DFT results

a-InGaZnO$_4$ at a low density of 4.75 g/cm³, O atom (bonded to 2 Ga and 1 Zn at 1.83 to 1.94 Å), pristine, quenched model 3 / LAK on r2SCAN geometries (remark: such values missed their lab check; a learned potential made the glass) / ¹⁷O QCC (C_Q): 4.18 MHz